According to r2SCAN+rVV10, a NbAu$_{2}$(10$\bar{1}$1) (P6/mmm)/Cu(110) (Fm$\bar{3}$m) junction, coincidence cell 3 has an ideal work of separation (W$_{sep}$) of 2.98 J/m², a shortest nearest-neighbour distance across the interface of 2.41 angstrom and a work function of NbAu$_{2}$ minus that of Cu of 0.154 eV.
At the r2SCAN+rVV10 level, Pm-3m PbTiO3(110) on R-3m TlBiS2(10-14), fit 2 shows an ideal work of separation (W$_{sep}$) of 0.798 J/m², a shortest nearest-neighbour distance across the interface of 2.24 angstrom and a potential step due to the interface dipole of -0.539 eV.
According to r2SCAN+rVV10, Fm-3m NaCl(100) on I4/mmm Ca2ZnN2(001) has an ideal work of separation (W$_{sep}$) of 0.326 J/m², a shortest nearest-neighbour distance across the interface of 2.54 angstrom and a potential step due to the interface dipole of 0.267 eV.
According to r2SCAN+rVV10 with HSE06 band edges, a Zr(10$\bar{1}$1) (P6$_{3}$/mmc) contact to Zr$_{3}$GeO$_{8}$(101) (I$\bar{4}$2m), coincidence cell 2 (remark: this method failed a lab check: a barrier's change between two metals on one substrate) has a Schottky barrier height for electrons of 0.875 eV and a Schottky barrier height for holes of 4.84 eV.
At the r2SCAN+rVV10 level, an InGaO$_{3}$(0001) (P6$_{3}$/mmc)/WS$_{2}$(0001) (P6$_{3}$/mmc) junction shows an ideal work of separation (W$_{sep}$) of 0.291 J/m², a shortest nearest-neighbour distance across the interface of 3.09 angstrom and a potential step due to the interface dipole of 0.820 eV.
According to r2SCAN+rVV10, a BN(0001) (P6$_{3}$/mmc)/SrCl$_{2}$(111) (Fm$\bar{3}$m) junction has an ideal work of separation (W$_{sep}$) of 0.214 J/m², a shortest nearest-neighbour distance across the interface of 3.24 angstrom and a potential step due to the interface dipole of -0.270 eV.
At the r2SCAN+rVV10 with HSE06 band edges level, the La$_{2}$Hf$_{2}$O$_{7}$(110) (Fd$\bar{3}$m)/Si(110) (Fd$\bar{3}$m) heterojunction shows a valence band offset ΔE$_{v}$ (positive if lower in Si) of -3.13 eV and a conduction band offset ΔE$_{c}$ (positive if lower in Si) of 1.65 eV. In the lab, the interface of Si with La2Hf2O7 shows a valence band offset of 2.4 eV (Si's edge is the higher, film, internal photoemission) and a conduction band offset of 2.1 eV (La2Hf2O7's edge is the higher, film, internal photoemission).
At the r2SCAN+rVV10 with HSE06 band edges level, In(101) on CaZrO$_{3}$(001) shows a Schottky barrier height for electrons of 1.61 eV.
At the r2SCAN+rVV10 level, a Nb$_{2}$Se(001) (C2/m)/MgGeAs$_{2}$(110) (I$\bar{4}$2d) junction shows a shortest nearest-neighbour distance across the interface of 2.51 angstrom and a potential step due to the interface dipole of -1.42 eV.
At the r2SCAN+rVV10 level, a Xe(110) (Fm$\bar{3}$m)/NbRuSb(110) (F$\bar{4}$3m) junction, coincidence cell 3 shows an ideal work of separation (W$_{sep}$) of 0.228 J/m², a shortest nearest-neighbour distance across the interface of 3.08 angstrom and a potential step due to the interface dipole of -0.780 eV.
At the r2SCAN+rVV10 level, a Pt$_{2}$Te$_{3}$(0001) (R$\bar{3}$m)/CoAl(111) (Pm$\bar{3}$m) junction, coincidence cell 3 shows an ideal work of separation (W$_{sep}$) of 1.90 J/m², a shortest nearest-neighbour distance across the interface of 2.36 angstrom and a work function of Pt$_{2}$Te$_{3}$ minus that of CoAl of 0.159 eV.
According to a fit to the RPA's screening (on r2SCAN's bands), zincblende zinc oxide has an inverse screening length of 1.39 Å⁻¹.
At the r2SCAN+rVV10 with HSE06 band edges level, a TiSi$_{2}$(001) (Cmcm) contact to MoS$_{2}$(0001) (P6$_{3}$/mmc) (remark: this method failed a lab check: a barrier's change between two metals on one substrate) shows a Schottky barrier height for electrons of 0.393 eV and a Schottky barrier height for holes of 1.05 eV.
According to r2SCAN+rVV10, a Li(110) (Im$\bar{3}$m)/HfN(100) (Fm$\bar{3}$m) junction, coincidence cell 2 has an ideal work of separation (W$_{sep}$) of 1.57 J/m², a shortest nearest-neighbour distance across the interface of 1.98 angstrom and a work function of Li minus that of HfN of 1.12 eV.
According to r2SCAN+rVV10, a PdS$_{2}$(001) (Pbca)/GaAs(100) (F$\bar{4}$3m) junction has a shortest nearest-neighbour distance across the interface of 2.29 angstrom and a potential step due to the interface dipole of -0.830 eV.
At the r2SCAN+rVV10 level, Fm-3m CaS(100) on Fd-3m Ge(100), fit 2 shows an ideal work of separation (W$_{sep}$) of 0.596 J/m², a shortest nearest-neighbour distance across the interface of 2.46 angstrom and a potential step due to the interface dipole of -1.33 eV.